Simulation summary

r2SCAN+rVV10 gives the reaction Si-O + H2S → Si-SH + H-O of one molecule with one Si-O bond in OSG (SiCOH) with one methyl group per three Si atoms (modeled as Si30C10O55H30) (one 1.6 Å bond taken as typical, in a 145° Si–O–Si linkage with 4 O on the attacked Si and 2 Si on the leaving-group O, once the product has formed) (remark: the glass is a bond-switching model) a net charge on the attacked Si by Bader partitioning of 3.13 e, a QTAIM charge of the leaving O atom of -1.49 e, a net atomic charge of the molecule's S from Bader analysis of -0.65 e and a Bader charge on the transferred H atom of 0.66 e.
r2SCAN meta-GGA gives interstitial O near the interface of amorphous La2O3 on amorphous SiO2 (4.8 Å into the amorphous SiO2 from interface 2, bonded to 1 O + 1 Si at charge 0, bonded to 2 Si at charge -2) (remark: one site in one model; a metastable level in HSE06; the same calculation in HSE06 missed its lab check) a 0/-1 CTL referenced to the VBM of amorphous La2O3 of 0.87 eV.
HSE06 on r2SCAN geometries predicts that an O atom (bonded to 3 Ga; 3.37 Å from the defect) at an O vacancy (charge +2; the missing O was bonded to 2 Ga and 1 Zn; nearest metals Ga at 3.0 Å, Zn at 3.0 Å, Ga at 3.0 Å, Ga at 3.0 Å and Ga at 3.7 Å) in amorphous Ga-Zn oxide (Ga:Zn = 1:1) (remark: such values missed their lab check; a learned potential made the glass; includes a lasting rearrangement of the glass) has a C_Q(¹⁷O) of 5.89 MHz.
PBEsol ΔSCF on HSE06 geometries gives a Si atom (bonded to 1 P at 2.31 Å and 3 Si at 2.35 to 2.37 Å; bonded to the added P; 1.8 Å into the Si from the Si/SiO2 interface at the channel's lower face) at a Si dangling bond (backed by two Si and one O) with P in place of the Si (charge 0; 0.4 Å into the Si from the Si/SiO2 interface at the channel's lower face) in a stack of HfO2-on-SiO2 dielectric stack on the (001) surface of silicon (remark: atoms' shifts narrowly missed their lab check; one small model of the interface; the frozen core made Si's shifts 12% too large in test molecules) a Si 2p BE shift (zero at the mean line inside defect-free Si) of 0.05 eV, an initial-state (IS) core-level shift ΔEIS of Si 2p, with the mean binding energy inside the defect-free silicon taken as zero of -0.03 eV and a final-state contribution to the Si 2p core-level shift relative to the mean line inside defect-free Si of 0.08 eV.
HSE06 hybrid DFT predicts that the carbon-magnesium pair (CN–MgB) in c-boron nitride (charge +1, spin 1/2, about C1 symmetry, nucleus: B with 4 N at 1.52 to 1.58 Å, 1.52 Å from the atom with the most spin) (remark: probably depends on the cell's size; in a test radical the isotropic part was over 25% off the all-electron value) has a boron-11 hyperfine tensor eigenvalue closest to zero of -13.3 MHz, a boron-11 HFC principal value (second largest in magnitude) of -16.2 MHz, a largest-magnitude principal value of the ¹¹B hyperfine tensor of -18.2 MHz and a core contribution to A_iso(¹¹B) of 1.17 MHz.
HSE06 (relaxed in HSE06) + transition-state theory with r2SCAN prefactors gives H_i in amorphous InGaZnO4 with a low mass density of 4.75 g/cm³ (168-atom cell, configuration 4) (remark: a learned potential made the glass; the activation energy is too high, to judge by measurements) an Ea from an Arrhenius fit of the defect diffusivity over 100–400 °C, charge state +1 of 1.05 eV and a log10 of the pre-exponential factor of the diffusion coefficient in cm²/s, q = +1, from 100 to 400 °C of -1.9.
r2SCAN+rVV10 predicts that wurtzite AlN:Zr with 6.25% cation-site substitution and 2.08% of cation sites vacant for charge compensation ((0001) film, 0% biaxial strain, one Al44Zr3N48 SQS, lowest-barrier unconstrained switching path found, 48 f.u.) has a V/N_cation at the transition state of 21.45 Å^3, a saddle-point c/a ratio of 1.586 and a computed E_gap (at the transition state) of 2.59 eV.
DFT (PBEsol) gives layered hexagonal AlN co-doped with 4.17 cat% Be and 4.17 cat% Ge, held flat (0 GPa, Al44Be2Ge2N48 quasirandom supercell, single configuration) (remark: not checked against measurements) a unit-cell edge length a of 3.283 Å and a cell length c of 4.175 Å.
r2SCAN+rVV10 gives an orthorhombic (Pca2_1) Hf0.5Zr0.5O2(001) ferroelectric capacitor with Ta-terminated TaN(111) electrodes at zero bias (8 cation planes thick, ordered alloy, rock-salt TaN strained to fit the film, abrupt single-domain model, polarization counted from cubic fluorite, with 1/2 O removed for each outermost cation at its top interface, polarized toward the top interface, at the interface that the polarization points away from) (remark: not checked against measurements; an electrode reconstructed) a N_contacts/A for O(film)–Ta(electrode) of 22.7 per nm², a d_min(O_film–Ta_electrode) of 2.12 Å, an interatomic distance averaged over O(film)···Ta(electrode) contacts of 2.19 Å, a N_contacts/A for Zr(film)–Ta(electrode) of 13.9 per nm², a d_min(Zr_film–Ta_electrode) of 2.92 Å and an interatomic distance averaged over Zr(film)···Ta(electrode) contacts of 3.44 Å.
PBEsol on HSE06 geometries predicts that S on O's site in rutile SnO2 (space group P42/mnm) (charge +1, spin 1/2, about C2v symmetry, nucleus: Sn with 6 O at 2.03 to 2.07 Å, 4.84 Å from the atom with the most spin) (remark: this charge is never the stable one; the isotropic part lacks core polarization) has an isotropic component of the tin-119 hyperfine tensor of 16.5 MHz and a ¹¹⁹Sn dipolar hyperfine coupling T (A∥ = a_iso + 2T) of 0.25 MHz.
HISS gives chromium substituting for titanium (CrTi) in anatase titania (space group I4_1/amd) (net magnetization 2 μB (q = +2), 1 μB (q = +1)) (remark: the same atoms are lower as another defect; the spin is unsure) a mass-weighted displacement ΔQ between charge states +2 and +1 of 2.43 amu^½ Å and a largest atom displacement on changing charge state, +2/+1 of 0.21 Å.
r2SCAN+rVV10 gives a C atom (in C8H13Pt; bonded to 3 C, and to N of the surface) of reacted Pt(MeCp)Me3 (split into C8H13Pt (on Ga and N) and CH3 (on Ga)) on clean (10-10) surface of GaN (θ = 1.01 nm⁻²) (remark: other products may be lower) a shortest C-C bond distance of 1.52 Å, a maximum C–C bond length of 1.55 Å, an adsorbate–surface C–N bond length of 1.49 Å and a Δz above the uppermost heavy atom of the adsorbate-free surface of 1.5 Å.
RPBE on r2SCAN geometries predicts that Na impurity in HfB2 (hafnium diboride) (space group P6/mmm) (rich limits from the elemental reference phases or the onset of spontaneous vacancy formation, neglecting secondary compound phases) (remark: the same calculation in r2SCAN missed its lab check; may not be converged with the cell's size; this route is in doubt) has a Hf-rich equilibrium activation enthalpy of diffusion via V_Hf, with its most stable site as the zero of energy of 10.08 eV and an equilibrium Ea for Hf-vacancy-assisted diffusion from the ground-state site, B-rich of 7.14 eV.
HSE06 on r2SCAN geometries predicts that an H atom (of a hydroxyl; nearest O at 1.004 and 1.56 Å; its O has Zn at 1.97 Å (which has 4 O), In at 2.14 Å (6 O)) at interstitial H (charge -1; as a hydroxyl; nearest metals Zn at 2.3 Å, In at 2.5 Å, Zn at 2.6 Å, In at 2.8 Å and In at 2.8 Å) in amorphous In-Ga-Zn oxide (In:Ga:Zn = 2:1:3) (remark: such values missed their lab check, which had only other elements; a learned potential made the glass; it may ionize in a larger cell; metals trap two of the electrons, and in HSE06 such forms are almost never as stable as charge +1) has a quadrupolar coupling C_Q(²H) of 0.181 MHz and an EFG tensor asymmetry of 0.14.
RPBE//rev-vdW-DF2 predicts that the reaction Ni(dmap)2* + H* → Ni(dmap)* + Hdmap* on Ni/Si-terminated NiSi(111) (Hdmap: 1-dimethylamino-2-propanol, dmap: 1-dimethylamino-2-propoxide) (remark: the saddle is only one stage's, and another may be higher; the barrier may be far too high, as the path may not begin at the reactant's lowest pose; DFT didn't follow the whole path) has an activation energy Ea (reference: reactants adsorbed separately) of 3.33 eV.
harmonic transition-state theory on optB88-vdW//rev-vdW-DF2 gives the elementary step SiCl2F* → SiCl2* + F* on the Si-terminated ZrSi2(021) surface, axes c < a < b (remark: the same calculation in rev-vdW-DF2 missed its lab check on barriers) a log10(kf/s⁻¹) at 200 °C of 2.6, a log10(kf/s⁻¹) at 300 °C of 4.3, a log10(kf/s⁻¹) at 400 °C of 5.5 and a log₁₀(k_−1/s⁻¹), reverse step, per site with θ = 1 for each reacting adsorbate, T = 300 °C of 3.8.
LAK with a full core hole on r2SCAN geometries gives an O atom (neighbours In at 2.07 Å (which has 5 O), In at 2.19 Å (5 O), In at 2.19 Å (6 O)) in amorphous In-Ga-Zn oxide (In:Ga:Zn = 10:1:1) (defect-free, quenched sample 5, 1 eV broadening, energy scale calibrated to ZnO's measured peak) (remark: not checked against measurements; a learned potential made the glass) a X-ray absorption cross-section σ at O K-edge peak 1 of 4 of 1.10 Mb, an O K-edge XAS intensity at the top of peak 2 of 4 (as a cross section) of 0.59 Mb, a maximum cross-section of the 3rd of 4 peaks in the O K-edge absorption spectrum of 0.78 Mb and a photoabsorption cross-section σ at O K-edge peak 4 of 4 of 0.38 Mb.
r2SCAN+rVV10 gives a gain peak (mostly the antisymmetric C-H stretch of CH3 bonded to N; the higher in wavenumber of 2 such) in the infrared difference spectrum (after less before, reacting groups only, field normal to the surface, 20 cm-1 line width) of the step SiMe3(NMe2) → SiMe3* + NMe2* on clean hexagonal La2O3(0001) (cell area 1.2 nm²) (remark: not checked against measurements; the product may have lower forms) a ΔIIR gained per cell (equal-height single line) of 10 km/mol.
r2SCAN meta-GGA predicts that an In atom (bonded to 5 O; 3.26 Å from the defect) at an O vacancy holding one H (charge +1; as H on metal; the missing O was bonded to 1 In and 3 Zn; nearest metals Zn at 1.7 Å, In at 1.9 Å, Zn at 2.2 Å, Zn at 2.7 Å and In at 3.3 Å) in amorphous indium-zinc oxide (1:2 In:Zn) (remark: such values missed their lab check, which had only other elements; a learned potential made the glass) has a ¹¹⁵In NQCC (C_Q) of 275 MHz and an EFG tensor asymmetry of 0.81.
r2SCAN meta-GGA predicts that a near-interface oxygen vacancy in the Al2O3/In-terminated InAs(001) stack (0.4 Å into the amorphous Al2O3 from interface 1, the upper cation-terminated (001) face of InAs against Al2O3, total charge +1, reaction: H in the O vacancy → the vacancy + H on a nearby anion) (remark: one path at one site in one model; an end point may not be fully relaxed; may include a change elsewhere in the stack; only H's modes are counted; not checked against measurements) has a zero-point energy correction to the forward activation energy, with hydrogen of -0.033 eV, a change in forward barrier height due to zero-point energy, deuterated of -0.023 eV, a zero-point contribution to the barrier of the back reaction with hydrogen of -0.216 eV, a ΔZPE‡_rev (D) of -0.153 eV, a zero-point energy contribution to ΔE of reaction, with hydrogen of 0.183 eV and a ZPE correction to the reaction energy (D) of 0.130 eV.
binary-encounter-Bethe (BEB) theory on G0W0 levels//ωB97X-D3(BJ) gives gaseous Ru(C2H4)(CO)2 (name: dicarbonyl(ethylene)ruthenium) (remark: not checked against measurements) a total electron-impact ionization cross section at 70 eV of 18.6 Å², a total electron-impact ionization cross section at 100 eV of 18.3 Å², a total electron-impact ionization cross section at 200 eV of 15.0 Å², a total electron-impact ionization cross section at 500 eV of 9.01 Å² and a total electron-impact ionization cross section at 1000 eV of 5.52 Å².
r2SCAN meta-GGA gives a Ga atom (bonded to 6 O at 1.88 to 2.25 Å) in amorphous In-Ga-Zn oxide (In:Ga:Zn = 3:2:1) (defect-free, quenched sample 5) (remark: such values missed their lab check; a learned potential made the glass) a ⁷¹Ga quadrupolar coupling constant C_Q of -14.6 MHz and an EFG tensor asymmetry of 0.64.
HSE06-D3(BJ)//r2SCAN+rVV10 with a CCSD(T) cluster correction predicts that the reaction SnH3* + H* → SnH2* + H2(g) (elimination from an adsorbed fragment; the group's H leaves with the other site's H) at the two atoms of one dimer (Ge-SnH3 and Ge-H) on Ge(001)-(2×1) with all other surface sites capped by H (2.56 nm² surface cell) (remark: not checked against measurements) has an energy barrier of 1.76 eV.
r2SCAN meta-GGA predicts that a Zn atom (bonded to 4 O at 1.89 to 2.29 Å) in amorphous In-Ga-Zn oxide (In:Ga:Zn = 2:1:1) (defect-free, quenched sample 8) (remark: such values missed their lab check; a learned potential made the glass) has a C_Q(⁶⁷Zn) of -31.1 MHz and an EFG tensor asymmetry of 0.84.
r2SCAN meta-GGA predicts that rhodium substituting for gallium (RhGa) in cubic gallium(III) phosphide (net magnetization 1 μB (q = +1), 0 μB (q = 0)) (remark: the spin is unsure; a lower electronic state was found; such values missed their lab check) has an emission bandwidth at 0 K for hole capture by a center of charge 0 of 0.14 eV.
r2SCAN meta-GGA gives beryllium substituting for gallium (BeGa) in beta-gallium(III) oxide (Ga site, CN = 4 (O), d_avg = 1.84 Å, M = 1 μB (q = 0), 0 μB (q = -1)) (remark: such barriers missed their lab check, and real ones can be far lower) a classical electron capture barrier at charge 0 from the configuration coordinate diagram of 0.35 eV.
harmonic transition-state theory on r2SCAN+rVV10//rev-vdW-DF2 gives CH3OH* → CH3O* + H* on Mo(110) precovered with 2.9 (CH3)3CN/nm² (surface cell area 1.75 nm²) (remark: the same calculation in rev-vdW-DF2 missed its lab check on clean surfaces' barriers) a log10(kf/s⁻¹) at 200 °C of 11.8, a log10(kf/s⁻¹) at 300 °C of 12.0, a log10(kf/s⁻¹) at 400 °C of 12.2 and a log₁₀(k_−1/s⁻¹), reverse step, per site with θ = 1 for each reacting adsorbate, T = 300 °C of -4.6.
DD-PBE0 on HSE06 geometries predicts that Tc on Ti's site in tetragonal SrTiO3 (space group I4/mcm) (charge +2, spin 1/2, about C1 symmetry, nucleus: O with 1 Tc at 1.97 Å, 1 Ti at 1.98 Å and 2 Sr at 2.71 to 2.75 Å, 1.97 Å from the atom with the most spin) (remark: some of the distortion may be the host's own) has a ¹⁷O isotropic hyperfine coupling constant of -1.91 MHz, an A_dip(¹⁷O) (A∥ = A_iso + 2A_dip) of -9.05 MHz, a ¹⁷O quadrupolar coupling constant CQ of -2.92 MHz and a Voronoi spin population of the atom of 0.059 electrons.
PBEsol on r2SCAN geometries predicts that tantalum substituting for platinum (TaPt) in PtAl2 (platinum dialuminide) (space group Fm-3m) (rich limits from the elemental reference phases or the onset of spontaneous vacancy formation, neglecting secondary compound phases) (remark: not checked against measurements) has a defect formation energy of dissolved Ta, Pt-rich chemical potentials, bulk Ta reference of 5.03 eV and a defect formation energy of dissolved Ta, Al-rich chemical potentials, bulk Ta reference of 2.43 eV.
PBE0-D3(BJ) on r2SCAN+rVV10 geometries predicts that the reaction S-S + HBr → S-Br + H-S of one molecule with one S-S bond in amorphous GeS2 (at one 2.06 Å bond picked for a low product, with the attacked S bonded to 1 S and 1 Ge, and the leaving S to 1 S and 1 Ge at an angle of 114° to the bond) (remark: the same calculation in r2SCAN+rVV10 missed its lab check on reaction energies; a learned potential made the glass) has a ΔrE relative to the infinitely separated molecule and glass, negative if exoergic of -0.72 eV.
r2SCAN+rVV10//rev-vdW-DF2 gives WBr(ad) → W(ad) + Br(ad) on the Si-terminated tetragonal WSi2(112) slab pre-dosed with 14.5 Si per nm² (surface cell area 1.24 nm²) (remark: this method puts whole depositions too far uphill; the surface itself rearranges; the layer rearranges into a lower form than its reference; an adsorbed state may be short-lived; the search may have missed a lower arrangement of the layer) a reaction energy for separately adsorbed reactants and products of -0.18 eV.
TASK predicts that extra O atom at an interstitial site near the amorphous ZrO2/amorphous Al2O3 interface (5.3 Å from interface 1 in a-ZrO2, bonded to 3 Zr for q = +2 and to 3 Zr for q = -2) (remark: one site in one model; a metastable level in HSE06; the glass itself may hold the carrier; the defect moves or rebonds away from this site; not converged with the cell's size; its depth differs with its charge; the same calculation in HSE06 missed its lab check) has a +2/+1 CTL referenced to the VBM of amorphous ZrO2 of 0.31 eV.